Simulation summary

V₄Rh₂Pt₃ in C2/m, no. 12 by DFT (r2SCAN) => shortest V–Rh bond length 2.57 Å, shortest V–Pt bond length 2.66 Å
Ni₅PdTe₁₂ in C2/m, no. 12 by r2SCAN+rVV10 => shortest Ni–Te bond length 2.56 Å, shortest Pd–Te bond length 2.68 Å
NbV₂Te₆ in C2/m, no. 12 by r2SCAN+rVV10 => shortest V–Te bond length 2.70 Å, shortest Nb–Te bond length 2.79 Å
ScGeSe₃ in Cmc2₁, no. 36 by r2SCAN+rVV10 => shortest Ge–Se bond length 2.47 Å, shortest Sc–Se bond length 2.66 Å
IrZn in P6̄m2, no. 187 by DFT (r2SCAN) => shortest Ir–Zn bond length 2.62 Å
Y3FeO6 in Cmc21 by r2SCAN+U => shortest Fe–O bond length 1.88 Å, shortest Y–O bond length 2.20 Å
SnNb₃Se₆ in P6₃/mcm, no. 193 by DFT (r2SCAN) => shortest Nb–Se bond length 2.60 Å, shortest Sn–Se bond length 2.94 Å
ScInWO₆ in P3̄1c, no. 163 by DFT (r2SCAN) => shortest W–O bond length 1.92 Å, shortest Sc–O bond length 2.09 Å, shortest In–O bond length 2.19 Å
AcIClF in R3m, no. 160 by r2SCAN+rVV10 => shortest Ac–F bond length 2.53 Å, shortest Ac–Cl bond length 3.05 Å, shortest Ac–I bond length 3.43 Å
Cu₂Pt(NH₃)₂(CN)₆ in P3̄m1, no. 164 by r2SCAN+rVV10 => shortest N–H bond length 1.02 Å, shortest C–N bond length 1.16 Å, shortest Cu–N bond length 1.92 Å, shortest Pt–C bond length 2.01 Å
CaTi2O(PO4)2 in Pnma by r2SCAN+U => shortest P–O bond length 1.50 Å, shortest Ti–O bond length 1.89 Å, shortest Ca–O bond length 2.36 Å
NaPd₂PtSi₂ in Imm2, no. 44 by DFT (r2SCAN) => shortest Pd–Si bond length 2.39 Å, shortest Pt–Si bond length 2.44 Å, shortest Na–Pd bond length 3.06 Å, shortest Na–Si bond length 3.06 Å
YRuSn₃ in I4mm, no. 107 by DFT (r2SCAN) => shortest Ru–Sn bond length 2.49 Å, shortest Y–Sn bond length 3.38 Å
SrAuSb in P6₃/mmc, no. 194 by r2SCAN+rVV10 => shortest Au–Sb bond length 2.71 Å, shortest Sr–Au bond length 3.47 Å
Ag5Au6Sb in Immm by DFT (r2SCAN) => shortest Ag–Au bond length 2.85 Å, shortest Au–Sb bond length 2.97 Å
Ra₃IrO₆ in C2/m, no. 12 by DFT (r2SCAN) => shortest Ir–O bond length 1.94 Å, shortest Ra–O bond length 2.63 Å